DFT results

HISS predicts that Ti<sub>5</sub>Al<sub>2</sub>C<sub>3</sub> MAX phase (uniaxial strain ε = -1% along [11-20]) has a calculated electronic band gap of 0.00 eV.
BLYP+D3(BJ) gives C<sub>8</sub>H<sub>8</sub>N<sub>2</sub>O<sub>2</sub> (C2/c) a calculated electronic band gap of 2.50 eV.
PBEsol+SOC gives Co1 Ir3 (Pm-3m) ((001) biaxial strain, ε = +2.4%) a calculated electronic band gap of 0.00 eV.
hybrid DFT (HSE06) gives Al3 Se2 Te2 (C2/m) ((100) biaxial strain, ε = -0.75%) a calculated electronic band gap of 0.00 eV.
hybrid DFT (HSE06) gives Mo3B2 (P4/mbm) a calculated electronic band gap of 0.00 eV.
DD-RSH-CAM+SOC gives K2 Li1 Rb3 Sb2 (R-3m) a calculated electronic band gap of 1.34 eV.
TM predicts that Nb1 Pd4 Pt2 Zr1 (P4/mmm) has a calculated electronic band gap of 0.00 eV.
DFT (r2SCAN) gives Ba2 Bi2 O5 (P2<sub>1</sub>/c) (external pressure of 4.5 GPa) a calculated electronic band gap of 2.12 eV.
HSEsol predicts that alpha-WSnO<sub>4</sub> ([001], [100] shear strain component = +3%) has a calculated electronic band gap of 2.16 eV. Measurements on unstrained WSnO4 (α (orthorhombic), Pnna) find a band gap of 1.7 eV (indirect, approximate).
r²SCAN+rVV10 gives Ta3Nb (Cmcm) (+3.38% shear strain between [001] and [100]) a calculated electronic band gap of 0.00 eV.
evGW0@r²SCAN gives Li1 Na1 S4 Sc2 (P3m1) a calculated electronic band gap of 3.48 eV.
GW (G0W0 from HSE06) predicts that GaBN2 (R3m) has a calculated electronic band gap of 4.63 eV.
hybrid DFT (HSE06) predicts that Ag1 Au5 Hf4 Pd2 (I4mm) (I4mm configuration, 10% heteroatomic pairs) has a calculated electronic band gap of 0.00 eV.
DFT (LDA) predicts that C<sub>8</sub>H<sub>18</sub>N<sub>2</sub>Te<sub>4</sub> (C2/m) (external pressure of 1 GPa) has a calculated electronic band gap of 0.42 eV.
hybrid DFT (HSE06) predicts that Sc5AgS8 (F-43m) (+0.5% biaxial strain in the (111) plane) has a calculated electronic band gap of 2.44 eV.
DFT-PBEsol predicts that TiNiSi-type MnCoGe has a calculated electronic band gap of 0.00 eV.